compound	symmetry	case	theory	remark	result
NiAgCu$_{5}$	R3m	(11$\bar{2}$0) facet, t$_{film}$ = 3.9 Å	DFT (r2SCAN)	-	work function φ 4.39 eV
Nb$_{4}$Pt$_{5}$Ge$_{5}$	C2	neutral vacancy on the Pt sublattice (8-fold site), relative to the pure elements, supercell of 28 atoms	r2SCAN-L	doubtful: it includes the strain energy of another functional's geometry	ΔE$_{f}$ 2.55 eV
MoZn$_{3}$	Pm$\bar{3}$m	(111) facet, t$_{film}$ = 4.4 Å	hybrid DFT (HSE06)	doubtful	density of states within about 0.2 eV of the Fermi energy 0.513 states/eV per atom
Y$_{2}$C	Fd$\bar{3}$m	(001) facet, t$_{film}$ = 7.7 Å	DFT-LDA	doubtful: it includes the strain energy of another functional's geometry	specific surface energy 1.15 J/m²